amorphous indium zinc oxide with an atomic In:Zn ratio of 1:5, Zn atom (bonded to 4 O; 3.66 Å from the defect) at an O vacancy (charge 0; the missing O was bonded to 1 In and 4 Zn; nearest metals Zn at 1.7 Å, Zn at 1.7 Å, In at 2.3 Å, Zn at 2.3 Å and Zn at 2.4 Å) by LAK on r2SCAN geometries (remark: such values missed their lab check; a learned potential made the glass; it may ionize in a larger cell) => ⁶⁷Zn quadrupolar coupling constant C_Q -17.7 MHz
pristine surface of amorphous InGaZnO4, Al atom (bonded to 3 C, and to O of the surface) of intact adsorbed AlEt3, coverage 0.86 × 10¹⁴ cm⁻² by PBEsol ΔSCF on r2SCAN+rVV10 geometries (remark: its lab check passed, but had no case like this; one small patch, and a learned potential made the glass; its calibration, in a metal, may not carry over; at best metastable, as a reacted form is lower) => Al 2p3/2 XPS peak position on a binding-energy scale zeroed at the adsorbate-free surface's vacuum level and calibrated with one measured line 78.54 eV
Ni8Bi8SI (P4), r2SCAN structure by r2SCAN with spin–orbit coupling + Boltzmann transport with a constant mean free path (remark: the same calculation in r2SCAN missed its lab check; so anisotropic that a polycrystal's value can lie far from the mean) => 1/(e·abs(mean RH)) at 295 K 0.937 ×10²² cm⁻³, μH(295 K) per nm of mean free path 2.18 cm2/V·s
Al(N(CH3)2)F adsorbed on Al-terminated γ-TiAl(110) by RPBE//rev-vdW-DF2 (remark: the same calculation in rev-vdW-DF2 missed its lab check) => energy of formation from Al(s), CH4(g), NH3(g), HF(g) and H2(g) -0.32 eV
V_Te point defect in a suspended GaTe monolayer by dielectric-dependent range-separated hybrid r2SCAN => ground-state charge for electron chemical potential at midgap 0.00 e, highest stable charge state 2 e, q_min (stable charge states) -2 e
asymmetric 43.2° grain boundary (5 -8 4)/(-10 -2 1) (Σ35) in L12 Al3Sc by DFT-r2SCAN => circumradius of the largest empty Delaunay sphere through the nuclei 2.41 Å
surface reaction CH3CH(CH2)NCHCNC(CH2)CH2* + O* ⟶ CH3CH(CH)NCHCNC(CH2)CH2* + OH* on the Ni(111) slab by optB88-vdW//rev-vdW-DF2 (remark: the same calculation in rev-vdW-DF2 missed its lab check) => activation energy relative to the separately adsorbed reactants 1.19 eV
gaseous MoCl2(NH2)⁺, triplet, cation of: amidodichloromolybdenum by r2SCAN-D4//ωB97X-D3(BJ) (remark: the singlet is spin-contaminated, so the true gap is probably about twice this) => Eel(S = 0) − Eel(S = 1) 0.23 eV
slab model of the orthorhombic Pbcn Hf0.5Zr0.5O2 (111) surface (free-standing, 5 cation layers), indices in the a, b, c = 4.9, 5.7, 5.2 Å setting, Hf/Zr alternating plane by plane, adsorbate-free by r2SCAN+rVV10 (remark: this method missed its lab check; it may have no barrier to the lower form; only metastable) => interlayer relaxation between cation layers 1 and 2 relative to the bulk (numbered from the surface with the higher vacuum level) -0.1 %, interlayer relaxation between cation layers 2 and 3 relative to the bulk (numbered from the surface with the higher vacuum level) 0.2 %, interlayer relaxation between cation layers 3 and 4 relative to the bulk (numbered from the surface with the higher vacuum level) 0.0 %, interlayer relaxation between cation layers 4 and 5 relative to the bulk (numbered from the surface with the higher vacuum level) -0.2 %
otherwise hydrogen-covered silicon (001)-(2×1) surface, reaction SiHCl3(g) → SiHCl2* + Cl* (dissociative adsorption; SiHCl2 goes to the Sn atom and Cl to the Si atom) at the two atoms of one dimer (bare Si and bare Sn), 2.36 nm² surface cell by transition-state theory on rev-vdW-DF2//r2SCAN+rVV10 (remark: r2SCAN+rVV10 missed its lab check on barriers) => decadic logarithm of the rate per available site in 1/s, from the gas phase over the barrier, at 1 Torr and 400 °C -0.2, decadic logarithm of the rate per available site in 1/s, from the gas phase over the barrier, at 1 Torr and 600 °C 0.1, decadic logarithm of the rate per available site in 1/s, from the gas phase over the barrier, at 1 Torr and 800 °C 0.4, decadic logarithm of the rate per available site in 1/s, from the gas phase over the barrier, at 1 Torr and 1000 °C 0.6, log10 k_ads→TS (k in s⁻¹) at 400 °C 8.1, log10 k_ads→TS (k in s⁻¹) at 600 °C 8.9
Si3Ge (P-4m2) with As on 6.25% of the Ge sites (7.5×10²⁰ cm⁻³), ordered alloy, periodic array of neutral dopants, at the undoped r2SCAN lattice, no spin-orbit coupling by DFT-r2SCAN (remark: not checked against measurements; the sampled k-points may miss some valleys) => Fermi level referenced to the CBM in the charged, jellium-compensated undoped cell with as many conduction electrons 0.397 eV
Ti adatom on free-standing monolayer SnS (puckered) by r2SCAN+rVV10 (remark: the same atoms are lower as another defect; depends on the cell's size; not checked against measurements) => neutral formation energy referenced to hcp Ti 2.08 eV
TiO2 (anatase, (101) surface, no adsorbates), ordered monolayer of the sulfonic acid C8H18O3S (R-SO3H → RSO3* + H*, R = octyl, H* on a surface anion) by rev-vdW-DF2 (remark: this kind of calculation missed its lab check) => packing density with the lowest energy per molecule among 2.58, 3.45 and 5.17 2.58 molecules/nm²
gas-phase reaction NbO(NH2)3 → NbO(NH2)2 + NH2 by ωB97M(2)//PBE0-D3(BJ) (remark: not checked against measurements) => bond dissociation enthalpy at 298 K 394.3 kJ/mol
ScF3 bulk (Pm-3m), etch reaction ScF3(s) + 2 HI(g) → ScFI2(g) + 2 HF(g) by r2SCAN+rVV10 => overall ΔE per removed atom 4.14 eV
(001)-oriented polar orthorhombic Hf0.5Zr0.5O2 (space group Pca2_1) between short-circuited (110)-oriented tungsten electrodes, 8 cation planes thick, ordered alloy, bcc W strained to fit the film, abrupt single-domain model, polarization counted from cubic fluorite, with Y in place of all the outermost cations and 1/2 O removed for each outermost cation at its top interface, at the bottom electrode by r2SCAN+rVV10 (remark: this method missed its lab check; includes any change in the interface's bonding) => electron barrier with polarization pointing away from the electrode minus that with it pointing toward the electrode -0.54 eV, electron barrier change ΔΦn upon switching, scaled to the thick-film limit (polarization away from the electrode minus toward it) -0.61 eV, λ_eff of the electrode/film interface -0.049 Å
the reaction N2H4* → NH2NH* + H* on Ru(0001) precovered with 1.3 PhEt per nm², 1.59 nm² cell, PhEt: ethylbenzene by r2SCAN+rVV10//rev-vdW-DF2 (remark: the same calculation in rev-vdW-DF2 missed its lab check on clean surfaces' barriers; any barrier to entering the layer is left out) => ETS − E(gas-phase reactant) -0.60 eV
ZrO2:Ce (Pca2₁, Ce on 6.25% of cation sites), (111) film, +1% biaxial strain, Zr30Ce2O64 SQS cell, single domain, axis 1 = long axis, axis 3 ∥ P (fluorite reference) by r2SCAN+rVV10 (remark: not checked against measurements) => piezoelectric stress constant e33 -1.62 C/m², piezoelectric stress constant e31 -1.97 C/m², piezoelectric stress constant e32 -1.95 C/m², piezoelectric stress constant e15 -0.28 C/m², piezoelectric stress constant e24 0.74 C/m²
bare InP(110) following fluorine adsorption, 2.7 × 10¹⁴ cm⁻² F added, reaction HF(g) → F(surface) + 1/2 H2(g), 1.47 nm² surface cell by RPBE//r2SCAN+rVV10 (remark: r2SCAN+rVV10 missed its lab check on metals; a rebuilt layer, which a real surface needn't reach) => mean ΔE_rxn from zero up to this coverage -0.43 eV
pristine rhodium (111) substrate, surface Rh atom (bonded to 9 Rh, and to C of the adsorbate; 0.1 Å above the adsorbate-free surface's top heavy atom) beside reacted ZnEt2 (split into C2H5Zn (on Rh) and C2H5 (on Rh)), coverage 1.01 × 10¹⁴ cm⁻² by r2SCAN+rVV10 (remark: other products may be lower) => Rh-Rh bond length (min) 2.65 Å, largest bonded Rh–Rh distance 2.76 Å, length of the Rh-C bond to the adsorbed species 2.10 Å
TiAlN2 (No. 141), bound F–vacancy pair, with the vacancy on the Ti site, by RPBE on rescaled r2SCAN geometries (remark: not checked against measurements; the lone vacancy reconstructs, with one Al atom moved from its own site to a site of Ti) => log10 of the vacancy-to-host-atom ratio at which half of the fluorine is trapped at 100 °C -14.8, log10 of the vacancy-to-host-atom ratio at which half of the fluorine is trapped at 400 °C -8.3, log10 of the vacancy-to-host-atom ratio at which half of the fluorine is trapped at 800 °C -5.3
Ga-doped tetragonal (P42/nmc) Hf0.5Zr0.5O2 with Ga on 6.25% of cation sites and compensating vacancies on 1.56% of O sites, +1% biaxial strain relative to the polar phase's (001) plane, lowest-energy orientation for this phase, one Hf15Zr15Ga2O63 SQS cell by DFT (LDA) (remark: not checked against measurements; the tetragonal cell is distorted, and is tetragonal only on average) => calculated band-gap energy (counting any defect levels) 4.1 eV
WC (tungsten carbide) (No. 187), randomly distributed C vacancies, 11.8 defects per 100 lattice sites, i.e. 24% of the C sublattice by DFT-PBEsol => smallest nearest-neighbour separation between carbon atoms 2.70 Å, shortest C–W distance 2.09 Å, smallest nearest-neighbour separation between tungsten atoms 2.62 Å
Cu substituting for one Ir atom 2.2 Å beneath the stepped Ir(211) surface by RPBE on rescaled rev-vdW-DF2 geometries (remark: the same calculation in rev-vdW-DF2 missed its lab check on pure metals) => reaction energy ΔE for host + Cu(s) → Cu-substituted host + Ir(s) 0.09 eV, segregation energy E_seg with respect to the same type of site at a depth of 4.6 Å (negative if this site is favoured) -0.44 eV